{"compound": "Ta5V5Si6", "space_group": "Amm2", "system": "neutral Ta vacancy (next to 5 Si, 6 Ta and 4 V), 32-atom cell", "method": "PBEsol", "N(E) within ~0.4 eV of EF [states/eV per atom]": 0.685}
{"compound": "ordered W0.5Mo0.5S0.5Se1.5", "system": "freestanding sheet", "method": "PBEsol", "remark": "doubtful", "conduction band minimum below the vacuum level [eV]": 3.88}
{"compound": "ordered Hg0.75Zn0.25Se0.25Te0.75", "space_group": "Pmm2, orthorhombic", "method": "PBEsol", "mean atomic volume [Å^3/atom]": 31.4}
{"compound": "Ag4Cu", "space_group": "P4/nmm", "system": "(101) surface, 11.3 Å film", "method": "PBEsol", "vacuum work function [eV]": 4.38}
{"compound": "Y2Sc2Ge2N", "space_group": "I4/mmm", "system": "(100) surface, 8.5 Å film", "method": "LDA", "N(E) within ~0.2 eV of EF [states/eV per atom]": 0.653}
{"compound": "ordered Ba0.5Sr0.5Se0.5Te0.5", "space_group": "R3m, rhombohedral", "system": "(11-20) slab, film 4.6 angstroms in thickness", "method": "WC", "conduction band minimum below the vacuum level [eV]": 2.04}
{"compound": "LaAlS3", "space_group": "R-3c, rhombohedral", "method": "r²SCAN", "remark": "doubtful: the cell and its end members may not have kept one structure", "ΔH_mix relative to La2S3 (R-3c) and Al2S3 (R-3c) [meV/atom]": 27.28}
{"compound": "ordered In0.5Ga0.5P", "space_group": "Cm, monoclinic", "method": "r²SCAN", "mean atomic volume [Å^3/atom]": 22.9}
{"compound": "Ca2LaAgF8", "space_group": "I4/mmm, tetragonal", "system": "substitutional strontium impurity at the calcium site, 1/4 substitution", "method": "PBEsol", "substitutional energy [eV]": -0.03}
{"compound": "CuC4NH3I", "space_group": "P-1", "system": "Au substituting for Cu, 1 in 4", "method": "PET-OMat-S+D3(BJ) (machine-learned potential)", "substitutional energy [eV]": 0.67}
{"compound": "NiCu2Sn4", "space_group": "R-3m, rhombohedral", "method": "PBEsol", "formation energy [eV atom⁻¹]": -0.10}
{"compound": "ordered Cd0.25Hg0.75Se0.25Te0.75", "space_group": "R3m, rhombohedral", "system": "substitutional antimony impurity at the selenium site, 1/4 substitution", "method": "PBEsol", "substitutional energy [eV]": 1.03}
{"compound": "PdNiIn2Bi", "space_group": "P3m1, trigonal", "method": "MACE-MPA-0 (machine-learned potential)", "wavenumber of the lowest-lying optical phonon at the Brillouin zone centre (negative if imaginary) [cm⁻¹]": 63.73}
{"compound": "Fe5Pt2PdNi2", "space_group": "P4/mmm, tetragonal", "system": "(110) slab, film 3.7 angstroms in thickness", "method": "PBEsol", "vacuum work function [eV]": 4.91}
{"compound": "Cd3InAlO6", "space_group": "R3m, rhombohedral", "system": "neutral interstitial hydrogen, 33-atom cell, chemical potentials of the pure elements", "method": "r²SCAN+D3(BJ)", "remark": "doubtful: it includes the strain energy of another functional's geometry", "defect formation enthalpy ΔHf [eV]": -0.07}
{"compound": "Fe2NiGa", "space_group": "I4/mmm", "method": "PBEsol", "wavenumber of the lowest-lying optical phonon at the Brillouin zone centre (negative if imaginary) [cm⁻¹]": 176.2}